Calculated properties

MgGeP₂(001)/InGaP₂(001) [zincblende (100)] heterostructure by r2SCAN+rVV10 with HSE06 band edges (remark: not checked against measurements) -> conduction offset (film less substrate) -0.02 eV
tetragonal ZrOTe in P4/nmm, tetragonal, point defect F_O, in the growth environment that most promotes this defect by r2SCAN+rVV10 with HSE06 band edges (remark: further charges may be stable) -> formation energy with Fermi level in mid gap 0.47 eV
monoclinic CaYAuSe₃ in P2₁/m, monoclinic by r²SCAN -> field gradient Vzz (Au) 21.9 ×10²¹ V/m², field gradient's asymmetry (Au) 0.19, quadrupole coupling size (Au) 290 MHz, highest NQR line (Au) 146 MHz
tetragonal V₂CrGe in P4₂/mmc, tetragonal by r²SCAN (remark: The state that began with all its spins parallel has lost its moments, and lies 51 meV per spin above this order in r2SCAN, which is far less than parallel spins do in the model. So its spins don't follow the model, and none of these values can be relied on) -> mean spins by Hirshfeld partitioning (Cr) 1.87 μB
monoclinic YSc₃O₆ in P2₁/m, monoclinic, n-type carriers by HSE06 with spin–orbit coupling -> Seebeck coefficient at 300 K (doping 1e+21 per cm³) -25 μV/K
rhombohedral NaGdSe₂ in R-3m, rhombohedral by r2SCAN with spin–orbit coupling -> magnetic anisotropy constant 0.10 MJ/m³, magnetic anisotropy energy 0.064 meV per magnetic atom
low quartz (silicon(IV) oxide), V_O–N_O complex by r²SCAN (remark: N_O–v_O(+1) is lower with its parts further apart; N_O–v_O(0) is lower with its parts further apart) -> metastable transition level above valence band (+1/0) 2.96 eV
monoclinic FeV₂Se₄ in Cm, monoclinic by r2SCAN with spin–orbit coupling -> orbital moments (spins along [0.16 0 1], Fe) 0.067 μB, orbital moments (spins along b, Fe) 0.070 μB
orthorhombic ZrVAl in Imma, orthorhombic by r2SCAN with spin–orbit coupling -> magnetic anisotropy constant 0.20 MJ/m³, magnetic anisotropy energy 0.066 meV per magnetic atom
orthorhombic Rb₃PdO₂ in Pnnm, orthorhombic by r2SCAN+rVV10 -> mean Bader charge (Rb) 0.78 e, mean Bader charge (Pd) 0.05 e, mean Bader charge (O) -1.20 e
AgCu2NbSe4 in P-42m, Mg on Cu's site by HSE (remark: further charges may be stable) -> transition level above valence band (0/-1) 1.82 eV, transition level below conduction band (0/-1) 0.20 eV
triclinic LiFe(AsO₄)(CO₃) in P1, triclinic by r2SCAN+U shifted to the HSE06 gap -> direct absorption at 589 nm 3.1 per μm
rutile germanium oxide, point defect V_Ge, in the growth environment that most promotes this defect by r2SCAN with HSE06 band edges -> formation energy with Fermi level in mid gap 8.38 eV
CaFeCoGe2 in I-4m2 by r2SCAN with spin–orbit coupling -> orbital moments (spins along c, Fe) 0.051 μB, orbital moments (spins along a, Fe) 0.070 μB
orthorhombic Ag₂GeTe₂Se in Cmc2₁, orthorhombic by GW (G₀W₀@HSE06) -> theoretical band gap 0.87 eV
orthorhombic Sc₃Au in Pnma, orthorhombic by r²SCAN -> field gradient Vzz (Au) 8.18 ×10²¹ V/m², field gradient's asymmetry (Au) 0.26, quadrupole coupling size (Au) 108 MHz, highest NQR line (Au) 54.7 MHz
tetragonal SrAg₂O₄ in I4₁/a, tetragonal, holes in the valence band by HSE06 with spin–orbit coupling (remark: The holes are so heavy that they may hop rather than move in bands, which the calculation assumes) -> Seebeck coefficient at 300 K (doping 1e+18 per cm³) 772 μV/K, Seebeck coefficient at 300 K (doping 1e+19 per cm³) 573 μV/K, Seebeck coefficient at 300 K (doping 1e+20 per cm³) 375 μV/K, Seebeck coefficient at 300 K (doping 1e+21 per cm³) 179 μV/K
triclinic Cu₂AuF₈ in P-1, triclinic by r2SCAN+U+rVV10 -> magnetic moment 0.27 μB/atom
trigonal MgRhF₆ in P312, trigonal by r²SCAN -> rms displacement at 298 K (Mg, c) 0.082 Å, rms displacement at 298 K (Mg, perpendicular to c) 0.090 Å, rms displacement at 298 K (Rh, c) 0.071 Å, rms displacement at 298 K (Rh, perpendicular to c) 0.076 Å, rms displacement at 298 K (F, c) 0.108 Å, rms displacement at 298 K (F, perpendicular to c) 0.104 Å
bcc elemental sodium by rVV10 -> elastic constant C33 9.6 GPa
MgZrN2 in R-3m, Nb on Zr's site, in the growth that favours it most by r2SCAN with HSE06 band edges -> formation energy with Fermi level in mid gap -0.46 eV
monoclinic Ge₅Te₄Se in C2/m, monoclinic, holes in the valence band by r2SCAN with spin–orbit coupling (remark: The undoped crystal's own electrons and holes change the coefficient by 10 μV/K or more up to 10¹⁸ per cm³ at 300 K, up to 10¹⁹ at 600 K and up to 10²⁰ at 900 K, and the second set's often at heavier doping and lower temperature too. Those values hang on the gap, and on giving electrons and holes the same relaxation time. r2SCAN usually makes a gap too narrow. HSE06 gives these bands a gap of 0.27 eV) -> Seebeck coefficient at 600 K (doping 1e+20 per cm³) 157 μV/K
NbO2 in P21/c by r²SCAN -> plasma frequency 0.79 eV, rms Fermi velocity 1.49 ×10⁵ m/s, resistivity times mean free path 135 ×10⁻¹⁶ Ω m², lowest plasma frequency 0.66 eV, highest plasma frequency 1.01 eV, resistivity times mean free path along best axis 92.8 ×10⁻¹⁶ Ω m²
monoclinic AgSeF₅ in Cc, monoclinic, holes in the valence band by r2SCAN with spin–orbit coupling (remark: The holes are so heavy that they may hop rather than move in bands, which the calculation assumes) -> highest power factor over relaxation time (600 K) 6.3 ×10¹⁰ W/(m K² s), highest power factor over relaxation time (900 K) 5.2 ×10¹⁰ W/(m K² s)
tetragonal La₂NiPt₄Si₃ in P-4m2, tetragonal by r²SCAN -> quadrupole coupling size (Ni) 0.841 MHz, highest NQR line (Ni) 0.421 MHz
amorphous S₆₅Sb₂₁Te₁₄ by r2SCAN+rVV10 -> mean coordination 2.250, formation energy -0.056 eV/atom
Cu₂ZnSiS₄(010)/Cd₂GeAs₄(100) heterostructure by r2SCAN+rVV10 with HSE06 band edges -> valence offset (film less substrate) -0.63 eV, conduction offset (film less substrate) 1.34 eV
rhombohedral Cu₃NbTeSe₃ in R3m, rhombohedral by GW (G₀W₀@r2SCAN) -> theoretical least direct gap 2.52 eV, theoretical band gap with spin-orbit coupling 1.98 eV, theoretical least direct gap with spin-orbit coupling 2.51 eV
monoclinic CuHgPO₄ in C2/m, monoclinic by r²SCAN -> quadrupole coupling size (Hg) 388 MHz, highest NQR line (Hg) 200 MHz
hexagonal La₂RuIr₃ in P6₃/mmc, hexagonal by r²SCAN -> quadrupole coupling size (Ru) 52.3 MHz, highest NQR line (Ru) 15.7 MHz, field gradient Vzz (Ir) -24.7 ×10²¹ V/m², field gradient's asymmetry (Ir) 0.20, quadrupole coupling size (Ir) 487 MHz, highest NQR line (Ir) 245 MHz
trigonal Rb₃Fe₂Cl₉ in P-3m1, trigonal by r2SCAN with spin–orbit coupling -> orbital moments (spins along c, Fe) 0.031 μB, orbital moments (spins along a, Fe) 0.030 μB
monoclinic KAc₂IrO₆(O₂) in P2/m, monoclinic by r²SCAN -> states at Fermi level with spin-orbit coupling 0.21 per eV per atom